DFT results

r²SCAN run on La8NP3Te4 (R-3m), neutral Te interstitial, supercell size: 32 atoms finished: density of states within about 0.4 eV of the Fermi level = 0.309 states/eV per atom
HSE run on DyCu4In (F-43m), Cd substituting for In, 1 in 4 finished: density of states within about 0.4 eV of the Fermi level = 0.242 states/eV per atom, spin polarisation near the Fermi level = -5.82 %, net spin moment of the cell = 20.26 μB, largest spin moment on one atom = 5.043 μB
r²SCAN run on Sc4As3Te (Cmmm) finished: density of states within about 0.4 eV of the Fermi level = 0.291 states/eV per atom
r²SCAN+SOC run on Ag3In3Ni4 (P-3m1), Pb incorporated on the In sublattice (11-fold site), 1-in-9 replacement finished: density of states within about 0.4 eV of the Fermi level = 0.561 states/eV per atom